amorphous Al3O3N, reaction Al-O + NH3 → Al-NH2 + H-O of one molecule with one Al-O bond, at one 1.86 Å bond picked as typical, with the attacked Al bonded to 5 O and 1 N, and the leaving O to 3 Al at angles of 129° and 140° to the bond, before the molecule comes by r²SCAN+rVV10 (remark: a learned potential made the glass) => atoms-in-molecules (AIM) charge on the Al undergoing attack 2.51 e, Bader charge q(O) of the leaving atom -1.66 e